CsLiCuAgBr4 in C2 by PBEsol+SOC (remark: doubtful: it includes the strain energy of another functional's geometry) → excess enthalpy over a mechanical mixture of I222 CsLiCu2Br4 and I222 CsLiAg2Br4 0.921 meV/atom